First-principles data

Na3LiAl4O8 in C2, on the lattice of LiCu3Al4O8
functional: r2SCAN
mean electron mass: 0.46 m_e

PbSc2SnO6 in P4/mmm, no. 123
functional: PBE
remark: without LO-TO splitting
top optical phonon: 678 cm-1

RuCo3Si8 in Cmmm
functional: GFN1-xTB (tight binding)
volume: 14.4 Å³/atom

AgGaSeTe in I212121, no. 24
functional: PBEsol
volume: 27.0 Å³/atom

BiAsTe in P3m1, no. 156, on the lattice of BiSbTe
functional: vdW-DF-cx
remark: doubtful: the gap is so narrow that the bands may be crossed or inverted
calculated smallest direct gap: 0.060 eV

ZnPbCl6 in R-3, no. 148
functional: MACE-MPA-0 (machine-learned potential)
shear modulus (Hill average): 11.75 GPa
Young's modulus (Hill average): 29.25 GPa
elastic constant C11: 28.94 GPa
elastic constant C12: 6.10 GPa
elastic constant C13: 16.23 GPa
elastic constant C33: 50.60 GPa

FePt3Ni2 in Pmmm
functional: PBEsol
net moment: 0.92 μB/atom

AlGaO3 in R32, no. 155
functional: SevenNet-l3i5 (machine-learned potential)
volume: 9.4 Å³/atom

Pt3Al4 in C2/m
functional: LDA
density of states within about 0.2 eV of the Fermi level: 0.213 states/eV per atom

rutile SnO2 in P42/mnm, -3% uniaxial strain along [001], other dimensions held
functional: PET-OMat-S (machine-learned potential)
remark: without LO-TO splitting
top optical phonon: 740 cm-1
expt.: unstrained SnO2 (rutile, P42/mnm): highest zone-centre phonon = 782 cm⁻¹ (single crystal, B2g)

ScZn2Te3Cl in P-6m2, no. 187
functional: PET-MAD-S 1.6 (machine-learned potential)
volume: 24.2 Å³/atom

HfSiO4 in Cmmm, no. 65
functional: GW (G₀W₀@LDA)
calculated smallest direct gap: 3.974 eV

Nb2C in Pnma, no. 62, -1.6% uniaxial strain along [010]
functional: PBEsol
longest distance from Nb to its first shell of neighbours: 2.226 Å
mean transverse strain: 0.369 %

Ba3TiSn2O9 in P-3m1
functional: SevenNet-l3i5 (machine-learned potential)
volume: 14.1 Å³/atom

MnB4 in Immm, no. 71, spins alternating (001) planes
functional: PBE
remark: doubtful
density of states within about 0.4 eV of the Fermi level: 0.131 states/eV per atom

SrPbZrSnO6 in I-4
functional: PBEsol
density: 7.332 g/cm³
mean distance to the nearest neighbour: 2.174 Å
lattice constant a: 5.733 Å
lattice constant c: 8.278 Å
mean distance from the Sn site to its 6 nearest neighbours: 2.063 Å

Ga7PAs6 in R3m, no. 160
functional: SevenNet-0 (machine-learned potential)
energy of formation: -0.36 eV/atom

Na4HgAs2 in R-3m, no. 166
functional: PET-OMat-S (machine-learned potential)
remark: without LO-TO splitting
top optical phonon: 217 cm-1

MoCrS4 in P-6m2, no. 187
functional: LDA
volume: 16.0 Å³/atom

In3GaSe3S in P3m1, +2.4% uniaxial strain along [11-20]
functional: PBE+D3(BJ)
volume: 27.5 Å³/atom

BiSbSe2Te in R3m
functional: PET-OMAD-S+D3(BJ) (machine-learned potential)
volume: 27.2 Å³/atom

ScInN2 in P3m1, no. 156
functional: AM05
remark: doubtful
hole mass (harmonic mean over directions): 0.555 m_e

In4NP2As in Amm2, no. 38, at 8 GPa
functional: PBEsol
density of states within about 0.2 eV of the Fermi level: 0.110 states/eV per atom

CoIrRu2CuAl5 in Pm, no. 6
functional: PBEsol
density: 8.440 g/cm³
mean distance to the nearest neighbour: 2.514 Å
lattice constant a: 6.518 Å
lattice constant b: 2.976 Å
lattice constant c: 6.611 Å
β of the conventional cell: 91.21 °